DFT results

SCAN+rVV10 gives Ti₄CSb₂P (space group P3̄m1) a DOS near EF (about ±0.4 eV) of 0.596 states/eV per atom.
DFT-r2SCAN gives a substitutional iodine impurity at the tellurium site in Pd₂Te₃ (space group R3̄c) (1 out of 18) (remark: doubtful: it relaxed to a cell whose proportions differ from the given one's by over 8%) a DOS near EF (about ±0.4 eV) of 0.519 states/eV per atom.
r2SCAN+rVV10 predicts that a neutral Rh-on-Co antisite in RhCoZnGa (space group F-43m) (32-atom cell) has a DOS near EF (about ±0.4 eV) of 0.436 states/eV per atom.
DFT-r2SCAN predicts that a neutral palladium-site vacancy in VPd₂Au₂ (space group I4/mmm) (simulation box of 25 atoms) has a DOS near EF (about ±0.4 eV) of 0.731 states/eV per atom.
DFT-r2SCAN gives a substitutional palladium impurity at the rhodium site (site 3 of 3) in WMo₄Rh₅ (space group P4/mmm) (5% Pd-doped) a DOS near EF (about ±0.4 eV) of 0.605 states/eV per atom.
TM gives MoSiC₂ (space group R3m) a DOS near EF (about ±0.4 eV) of 0.398 states/eV per atom.
DFT-r2SCAN gives a neutral Co-on-Ir antisite in TiIrCo2 (space group P4/mmm) (32-atom cell) (remark: doubtful: the cells may be in different spin or electronic states, so their differences needn't come from the stated change) a DOS near EF (about ±0.4 eV) of 0.730 states/eV per atom, a spin polarisation in the vicinity of the Fermi level of -69.24 %, a M_tot per cell of 21.35 μ_B and a maximum local spin moment of 1.551 μ_B.
MS-B86bl predicts that a substitutional iodine impurity at the selenium site (site 6 of 7) in Hf₃Zr₂Se₇Te₃ (space group P3m1) (1 out of 21) has a DOS near EF (about ±0.4 eV) of 0.244 states/eV per atom.
DFT-r2SCAN gives a substitutional calcium impurity at the strontium site in SrAuSi (space group P3̄m1) (1 out of 18) a DOS near EF (about ±0.4 eV) of 0.592 states/eV per atom.
DFT-PBEsol gives Ba₈IrO₂ (space group P1̄) a DOS near EF (about ±0.4 eV) of 0.900 states/eV per atom.
WC predicts that the neutral oxygen interstitial in Mg₇In₂ (space group P3̄1m) (simulation box of 27 atoms) has a DOS near EF (about ±0.4 eV) of 0.383 states/eV per atom.
DFT (LDA) gives RuZnO₄ (space group P2/c) a DOS near EF (about ±0.4 eV) of 0.632 states/eV per atom.
r2SCAN+rVV10 gives ZrTi2VN4 (space group F222) a DOS near EF (about ±0.4 eV) of 0.387 states/eV per atom and a maximum local spin moment of 1.736 μ_B.
DFT-HSE06 predicts that a neutral Zn vacancy (5-fold site) in La2Pt4Zn3Al (space group P-4m2) (30-atom cell) has a DOS near EF (about ±0.4 eV) of 0.434 states/eV per atom.
DFT-HSE06 gives TaWSe4 (space group Pmma) a DOS near EF (about ±0.4 eV) of 0.328 states/eV per atom.
rVV10 predicts that a neutral tantalum-site vacancy in HfZrTa₂Te₈ (space group P3̄m1) (simulation box of 36 atoms) has a DOS near EF (about ±0.4 eV) of 0.508 states/eV per atom.